compound; case; functional; remark; outward kinetic energy left to the F3Si once it has escaped (estimated after a recoil of 5.929 eV) [eV]
H-passivated Si(100)-2×1 (one H on every dimer atom) after an uptake of 3.4 HF/nm²; recoil ejection of F from the surface, PKA: outermost F with 1 F–Si bond to the surface, direction: outward normal, cell: 1.18 nm², temperature: 0 K; r2SCAN molecular dynamics; "not checked against measurements; may be off, as the trajectory didn't conserve energy well"; 0.03